With PET-OMAD-S (machine-learned potential), we obtain for MgAlInTiN4 (space group P3m1) a B0 of 169 GPa.